Crystal & Symmetry & Case & Theory & Remark & Result \\
\hline
bridgmanite (magnesium metasilicate) & Pnma, #62 & As on the Mg site, sublattice concentration 1/8 & MACE-MPA-0 (machine-learned potential) & - & substitution energy E_sub 6.17 eV \\
TaVO₅ & Pmc2₁, #26 & neutral vacancy on the O sublattice (site 2 of 5), supercell size: 28 atoms, reference: pure elements & HSE & doubtful: it includes the strain energy of another functional's geometry & defect formation enthalpy ΔHf 5.27 eV \\
La6SiP2S3 & C2/m & neutral P-on-S antisite (site 1 of 2), 36-atom cell, from the pure elements & PET-MAD-S 1.6 (machine-learned potential) & - & defect formation enthalpy ΔHf 1.57 eV \\
Zr5C4N & C2/m & neutral C vacancy (site 1 of 2), 30-atom cell, from the pure elements & r²SCAN+SOC & - & defect formation enthalpy ΔHf 1.78 eV \\
ScAg₅ & P4/mmm, #123 & - & HSE & - & electronic DOS in a window of about ±0.4 eV centered on the Fermi energy 0.352 states/eV per atom \\
palladium(IV) fluoride (PdF₄) & Cmce, #64 & free-standing 2D crystal, 2L & MS1 & - & electronic DOS in a window of about ±0.2 eV centered on the Fermi energy 0.373 states/eV per atom \\
MgTi2Ga2 & P4/mbm & (100) surface, 10.4 Å film & DFT-LDA & - & workfunction 3.95 eV \\
YCo₂Si₂ & I4/mmm, #139 & (1 0 0) slab, 5.7 Å slab & r²SCAN & - & mean nearest-neighbor separation 2.363 angstrom; film thickness t from the outermost nuclear positions 3.977 angstrom; minimum distance between any two atoms 2.180 angstrom \\
ordered In₀.₃₇₅Al₀.₆₂₅P₀.₇₅Sb₀.₂₅ & Cm, #8 & neutral vacancy on the P sublattice (site 1 of 6), supercell size: 48 atoms, reference: pure elements & r²SCAN & - & defect formation enthalpy ΔHf 4.46 eV \\
Sr3IrO6 & P21/c & - & GGA-PBEsol & not the ground state & largest atomic spin magnetic moment 1.287 Bohr magnetons \\
iron difluoride (FeF₂) & C2/m, #12 & (1 1 0) slab, 12.0 Å slab & GGA-PBEsol & not the ground state & largest atomic spin magnetic moment 3.608 Bohr magnetons \\
Sn4PtS3Se7 & Cm & sheet, 2 layers & SCAN+rVV10 & doubtful & electron affinity χ 5.25 eV \\
Y₄RhNi₃ & Pmm2, #25 & Pt on the Ni site (site 1 of 3), sublattice concentration 1/12 & r²SCAN & - & a-axis lattice constant 3.839 angstrom; b 4.087 angstrom; c-axis length 10.47 angstrom; average bond length at the dopant site (2 nearest neighbors) 2.627 angstrom; volume change per atom 0.686 % \\
BaHAt & P4/nmm & (100) surface, 11.8 Å film & HSEsol & - & E_vac − E_VBM 5.12 eV \\
PtAg3 & P-6m2 & Mg substituting for Ag (next to 12 Ag), 3.7% Mg & HISS & doubtful & electronic DOS in a window of about ±0.4 eV centered on the Fermi energy 0.239 states/eV per atom \\
CdCrF₆ & R3̄, #148 & Ga on the Cd site, sublattice concentration 1/4 & r²SCAN & - & M_tot per cell 9 Bohr magnetons; largest atomic spin magnetic moment 2.005 Bohr magnetons \\